Simulation summary

C6H6N2O4S (Cc), +1.5% shear strain between [001] and [010] | r²SCAN+D3(BJ) (remark: doubtful) | effective mass of electrons 5.46 m_e
Cs<sub>2</sub>PdTeO<sub>6</sub> (P-3m1, no. 164) | revTPSS | effective mass of electrons 4.53 m_e
Cs<sub>2</sub>RbTl<sub>3</sub>I<sub>6</sub> (C2/m, no. 12) | r2SCAN | effective mass of electrons 0.46 m_e
CuAgIn2S3Te (Cm) | HSE06 | effective mass of electrons 0.13 m_e